Simulation summary

hexagonal SiC (P63mc), (0001) 1SSF(4,2), polytype 6H, Zhdanov numbers along the outward normal of the Si face, one fault per 45 Å | TASK on r2SCAN geometries (remark: not checked against measurements; a shift away from the gap comes only from the repetition) | calculated bandgap narrowing: 0.204 eV | ΔEv relative to the perfect crystal: -0.005 eV | ΔEc relative to the perfect crystal (positive = higher in energy): -0.209 eV